DFT results

Calculations on SnPbSi4Ge6 in Cm with PET-OMat-S (machine-learned potential) yield a shear modulus (Hill average) of 37.42 GPa, a Young's modulus (Hill average) of 92.52 GPa, a highest zone-centre vibration of the computed cell of 379.5 cm⁻¹ and an energy of mixing from SnSi2Ge3 and PbSi2Ge3 in the Imm2 structure of 1.270 meV/atom.
Calculations on ordered CdTe0.25Se0.75 in P-43m with DFT-PBEsol yield a volume of 29.7 Å³/atom.
With MACE-MPA-0 (machine-learned potential), we obtain for a neutral Ge-on-Te antisite in GeTe in Cm (under -1.6% of biaxial strain in the (10-10) plane, 32-atom cell, Ge-rich) a defect formation energy of 0.91 eV.
Calculations on fcc NiH (001) (thickness t = 7.4 Å) with DFT-PBE yield a work function of 4.84 eV.
Calculations on CrTaO4 (110) in I4_1md (thickness t = 4.7 Å) with DFT-PBE (remark: doubtful: it includes the strain energy of another functional's geometry) yield a surface energy of 1.06 J/m2.
With r2SCAN+rVV10, we obtain for Sr substituting for K in KAlF4 in I-4m2 (1 in 8) a substitution energy of 1.00 eV.
Calculations on InGa2AlO6 in R3 with DFT-PBEsol yield an elastic constant C44 of 77.91 GPa, a highest zone-centre vibration of the computed cell of 662.8 cm⁻¹, an energy of mixing from In3AlO6 and Ga3AlO6 in the R3 structure of 16.48 meV/atom, a Poisson's ratio (Hill average) of 0.309, a longitudinal speed of sound in a polycrystal of 7.246 km/s and a transverse speed of sound in a polycrystal of 3.809 km/s.
With DFT (LDA), we obtain for a 2D form of Sb2STe2 in R3m (1L) (remark: doubtful: it includes the strain energy of another functional's geometry) an energy of formation of -0.10 eV/atom.
With DFT-PBE, we obtain for ScZnAlO4 (11-20) in R3m (thickness t = 4.8 Å) an electron affinity of 2.39 eV.
Calculations on a sheet of WMoSe4 in Pmma (4 layers) with r2SCAN+rVV10 yield an ionization energy of 5.11 eV.
With DFT-r2SCAN, we obtain for a (110)-oriented surface of cubic diamond (C) (3.8 Å film with H-terminated surfaces) an electron affinity of 0.70 eV.
With DFT (LDA), we obtain for a 2D form of BiSb5Se3Te6 in Cm (1L) (remark: doubtful: it includes the strain energy of another functional's geometry) an energy of formation of -0.14 eV/atom.
Calculations on a gold-for-cobalt substitution (Au_Co) in HfCoNiSi2 in I-4m2 (x_Au = 20%) with DFT-PBEsol (remark: doubtful) yield a net spin moment of the cell of 2.186 μB.
Calculations on TiNiSi2 (100) in Pmn2_1 (thickness t = 7.6 Å) with DFT (LDA) yield a work function of 4.46 eV.
With DFT-PBE, we obtain for Pd3Zn (0001) in P6_3/mmc (thickness t = 9.0 Å) a mean distance to the nearest neighbour of 2.720 Å, a distance between the film's outermost nuclei of 6.760 Å and a shortest distance between two atoms of 2.707 Å.
Calculations on a (110)-oriented film of WSi2 (approximately 9 Å thick, with Nb on the outermost W sites) with DFT-PBEsol yield a density of states within about 0.2 eV of the Fermi level of 0.588 states/eV per atom.
Calculations on hcp Cu (10-10) in P6_3/mmc (thickness t = 10.9 Å) with DFT-PBE yield a work function of 4.67 eV. Experimentally, Cu (fcc, Fm-3m) has a work function of 4.4 eV (polycrystal).
Calculations on Zr2Si in I4/mcm with DFT-PBE yield a density of states within about 0.2 eV of the Fermi level of 0.500 states/eV per atom.
Calculations on Al5GaAs6 in P31m with HSE06@PBE yield a calculated smallest direct gap of 2.081 eV.
Calculations on Cd2HgS2Te in P3m1 with Stillinger-Weber (force field) yield a shear modulus (Hill average) of 26.06 GPa, a Young's modulus (Hill average) of 67.19 GPa, an elastic constant C11 of 85.50 GPa, an elastic constant C12 of 32.85 GPa, an elastic constant C13 of 35.49 GPa and an elastic constant C33 of 101.0 GPa.
Calculations on FeB-type TiSi (001) (thickness t = 7.4 Å) with rev-vdW-DF2 yield a density of states within about 0.2 eV of the Fermi level of 1.028 states/eV per atom.
Calculations on HfSiO4 (100) in P-42_1m (thickness t = 6.7 Å) with WC (remark: doubtful: it includes the strain energy of another functional's geometry) yield a surface energy of 0.80 J/m2.
With HSE06@PBE, we obtain for ordered Sn0.5Si0.5O2 (100) in Pmn2_1 (thickness t = 8.9 Å) an electron affinity of 5.54 eV.
Calculations on a germanium-for-antimony substitution (Ge_Sb) in GaAlPSb in R3m (x_Ge = 14.3%) with DFT-PBEsol yield a lattice constant a of 4.052 Å, a lattice constant c of 20.28 Å, a mean distance from the doped site to its 4 nearest neighbours of 2.420 Å and a change in volume per atom of -2.130 %.